Calculations on NbTi3C4 (Pmmm) with PBEsol yield an elastic Debye temperature of 901.0 K. With SevenNet-0+D3(BJ) (machine-learned potential), we obtain for HfSnGe₂O₈ (Cm, No. 8) a lowest optical phonon at the zone centre (negative if imaginary) of 82.31 cm⁻¹. Calculations on HfBr₄ (hafnium bromide) (P2/c, No. 13) with B3PW91 yield a calculated band gap of 4.76 eV. With TPSSh, we obtain for ordered AgBiS₁.₅Se₀.₅ (C2, No. 5) a calculated band gap of 1.12 eV. Calculations on SrCaMgAsSb (Cmc21) with r²SCAN yield an elastic Debye temperature of 276.7 K. With PBEsol, we obtain for LiLaNCl (R3m, No. 160) an electron effective mass of 0.47 electron masses. Calculations on Hf2CSe (R3m) with r²SCAN yield a resistivity times mean free path, ρλ (along c) of 66.09 10⁻¹⁶ Ω m². With PBEsol, we obtain for Cd₃Hg₂ZnS₆ (cadmium mercury zinc sulfide) (P3m1, No. 156) a shear modulus (Hill average) of 17.95 GPa, a Young's modulus (Hill average) of 49.14 GPa, an elastic constant C11 of 84.62 GPa, an elastic constant C12 of 51.16 GPa and an elastic constant C13 of 46.38 GPa.